Calculated properties

DFT (PBEsol) run on InSbTe2 in R-3m, (10-10) slab, 7.7 Å thick layer finished: average nearest-neighbour interatomic distance = 2.945 Å, distance between the top and bottom atomic planes of the slab = 6.693 Å, shortest interatomic distance d_min = 2.807 Å
OFR2 run on BaGaP2O8 in P-3 finished: density of states N(E) averaged over approximately EF ± 0.4 eV = 0.665 states/eV per atom
HSE06 hybrid DFT run on ScVAu4 in P4/mmm, neutral scandium-site vacancy, 24-atom simulation cell, with respect to the elemental phases (remark: doubtful: it includes the strain energy of another functional's geometry) finished: formation energy E_f = 3.61 eV
HISS run on Mn2TiSe4 in Cm, (010) slab, 3.5 Å thick layer finished: magnetization M = 1.43 μB per atom
r2SCAN+D3(BJ) run on La3Y5Bi4As2Te2 in Cm (remark: doubtful: it includes the strain energy of another functional's geometry) finished: mixing enthalpy with respect to P2/m La4Bi2AsTe and P2/m Y4Bi2AsTe = 23.68 meV atom⁻¹
HSE12 run on Cr8Ru in I4/mmm, (110) surface, 12.1 Å film (remark: doubtful: it includes the strain energy of another functional's geometry) finished: specific surface energy = 4.18 J/m^2
HSE06+D3(BJ) run on Bi2Sb2S3Se3 in Pmc21, sheet, 2 layers finished: calculated band-gap energy = 1.54 eV
AM05 run on chalcopyrite CuInS2 in I-42d, As substituting for S, 1 in 16 finished: calculated energy of the lowest unoccupied state relative to the highest occupied state = 0.000 eV
r2SCAN meta-GGA run on Au2Cu2Sn in I4mm, neutral Cu-on-Au antisite (10-fold site), 25-atom cell, from the pure elements finished: formation energy E_f = 0.44 eV
rev-vdW-DF2 run on TaNb2MoC2 in P3m1, silicon replacing carbon (next to 6 Nb), 1-in-8 replacement finished: density of states N(E) averaged over approximately EF ± 0.4 eV = 0.436 states/eV per atom
DFT (PBEsol) run on Ta2MoW2CrN6 in C2/m finished: E_f = -0.74 eV atom⁻¹
r2SCAN meta-GGA run on CaCoNiGe2 in I-4m2, (100) slab, 7.9 Å thick layer finished: specific surface energy = 1.44 J/m^2
DFT (PBEsol) run on Ta4Ir4Al7Pb in I4/mmm, intermediate pair (remark: doubtful) finished: pair binding energy (negative = bound) = -0.194 eV
PET-OMAD-S (machine-learned potential) run on Nb2Ru in P-3m1, (11-20) surface, 4.5 Å film finished: specific surface energy = 2.27 J/m^2
r2SCAN meta-GGA run on Pt12AgZn3 in P4/mmm, neutral platinum-site vacancy (site 4 of 5), simulation box of 32 atoms finished: average nearest-neighbor outward relaxation at the defect site = -0.045 Å, greatest distance moved by any host atom = 0.152 Å
DFT (PBEsol) run on sillimanite (Al2SiO5), vanadium replacing silicon, 1-in-4 replacement finished: net magnetic moment of the simulation cell (spin only) = 1 μ_B, maximum spin magnetic moment on a single atom = 0.720 μ_B
r2SCAN meta-GGA run on P, O substituting for P in a sheet, 1 in 48 finished: a-axis lattice constant = 3.252 Å, b lattice parameter = 4.655 Å, distance between the outermost atomic planes = 2.589 Å, ⟨dNN⟩ (dopant site, 3-fold coordination) = 2.131 Å, relative variation of the area per atom = -0.690 %
r2SCAN meta-GGA run on YAuO2 in P6_3/mmc, neutral yttrium-site vacancy, simulation box of 32 atoms finished: average nearest-neighbor outward relaxation at the defect site = 0.259 Å, greatest distance moved by any host atom = 0.259 Å
HSE12 run on MgCdSSe in Pm, (010) slab, 14.6 Å thick layer finished: valence band maximum below the vacuum level = 6.84 eV
DFT (PBEsol) run on Mn2FeSi in I4/mmm, neutral antisite manganese on the iron sublattice, 32-atom simulation cell, with respect to the elemental phases (remark: doubtful) finished: formation energy E_f = 0.06 eV
rVV10 run on hcp Sn, (11-20) slab, 6.7 Å thick layer finished: work function φ = 4.18 eV [experiment: Sn (γ): work function 4.38 eV (outgassed surface, photoelectric threshold)]
PET-OMat-S (machine-learned potential) run on LaTa2Fe3 in P4/mmm finished: arithmetic mean of the Voigt and Reuss shear moduli = 40.24 GPa, Hill Young's modulus EH = 110.6 GPa, elastic modulus C11 = 265.0 GPa, elastic modulus C12 = 104.8 GPa, elastic modulus C13 = 77.02 GPa, elastic modulus C33 = 269.4 GPa
DFT-LDA run on AgSn4 in P4/nbm, (101) slab, 6.6 Å thick layer (remark: doubtful: it includes the strain energy of another functional's geometry) finished: specific surface energy = 0.60 J/m^2
HSE06 hybrid DFT run on ScHfRhZn in F-43m, nickel replacing rhodium, 1-in-8 replacement (remark: doubtful: it includes the strain energy of another functional's geometry) finished: energy of substitution = 1.41 eV